Computed values

[r²SCAN] Mg2GaPN4 [Pmn21, no. 31]: Raman shift of the strongest line = 601 cm-1, area % of the strongest Raman peak = 23, scattering efficiency per unit path length and solid angle of the strongest Raman peak = 61 ×10⁻⁹ per cm per sr, Raman efficiency summed over all modes = 260 ×10⁻⁹ per cm per sr, ⟨ε∞⟩ = 4.36
[r²SCAN] Ba2SnF8 [C2/m]: hull distance = 35 meV per atom, atomization energy per atom = 4.86 eV per atom, mass density = 4.48 g/cm³, formation enthalpy with spin-orbit coupling = -3.554 eV per atom
[r²SCAN] Pr(HCO2)3 [R3m]: phonon cut-off frequency ν_max = 3036 cm-1, average phonon frequency = 826 cm-1, Debye temp. (from avg. phonon frequency) = 1584 K, maximum phonon gap width Δω_max = 1336 cm-1, zero-point vibrational energy = 153.5 meV per atom, constant-volume specific heat (Cv, 298 K) = 0.638 J/g·K
[r2SCAN + SOC] beta-BiB3O6 [P21/c], electrons (remark: The electrons are so heavy that they may hop rather than move in bands, which the calculation assumes): largest ratio of power factor to scattering time at 300 K = 4.5 ×10¹⁰ W/(m K² s), largest ratio of power factor to scattering time at 600 K = 3.4 ×10¹⁰ W/(m K² s), largest ratio of power factor to scattering time at 900 K = 2.8 ×10¹⁰ W/(m K² s)
[r2SCAN+rVV10 and r2SCAN] Sn2SeS3 [P-1]: hole–LO-phonon Fröhlich coupling αh = 1.78, polaronic binding energy of a hole = 61 meV, hole-polaron mass m_pol = 2.4 m₀, mean polar LO phonon energy = 34 meV
[r2SCAN+U and HSE06] SrCaCrNbO6 [Pc]: electronic part of the relative permittivity (εel) = 4.67, lattice contribution to the permittivity ε_latt = 18.4, refractive index = 2.16, birefringence δ = 0.008, sub-bandgap reflectance = 0.135, electronic polarizability = 15.6 Å³ per formula unit
[r²SCAN] potassium thallium oxide KTlO2 [R-3m, no. 166], temp. 300 K: phonon thermal conductivity (κph) = 4.7 W m-1 K-1, lattice thermal conductivity without isotope scattering = 4.7 W m-1 K-1, phonon thermal conductivity for a grain size of 100 nm = 3.6 W m-1 K-1, phononic thermal diffusivity = 2.0 mm²/s, CV = 2.34 MJ/(m³ K), specific-heat-weighted anharmonic phonon linewidth in percent of frequency = 4.3
[HSE06 + SOC] half-Heusler LiInSn [F-43m, no. 216], hole carriers: 600 K Seebeck coefficient when doped to 1e+18 carriers per cubic centimeter = -48 μV K⁻¹, 600 K Seebeck coefficient when doped to 1e+19 carriers per cubic centimeter = -42 μV K⁻¹, 600 K Seebeck coefficient when doped to 1e+20 carriers per cubic centimeter = 35 μV K⁻¹, 600 K Seebeck coefficient when doped to 1e+21 carriers per cubic centimeter = 37 μV K⁻¹
[r²SCAN] palladium vanadium oxide PdV2O6 [C2/c, no. 15] (remark: without LO-TO splitting): highest phonon wavenumber at q = 0 (without LO–TO splitting) = 964 cm-1
[r2SCAN+rVV10] cubic K2PtBr6 [Fm-3m] (remark: has imaginary modes): softest phonon mode frequency (negative if unstable) = -27 cm-1, phonon cut-off frequency ν_max = 245 cm-1, zone-center wavenumber νLO of the highest longitudinal mode = 244 cm-1
[r2SCAN+rVV10] SrLaAsTe [R3m, no. 160]: √⟨u_c²⟩ of Sr at 298 K = 0.095 angstrom, r.m.s. amplitude of thermal vibration of Sr transverse to the c-axis at T = 298 K = 0.100 angstrom, √⟨u_c²⟩ of La at 298 K = 0.091 angstrom, r.m.s. amplitude of thermal vibration of La transverse to the c-axis at T = 298 K = 0.087 angstrom, √⟨u_c²⟩ of As at 298 K = 0.095 angstrom, r.m.s. amplitude of thermal vibration of As transverse to the c-axis at T = 298 K = 0.089 angstrom
[r2SCAN+U+rVV10] aluminum titanium bromide Al2TiBr8 [Pnnm, no. 58]: Ps = 0.0 μC/cm²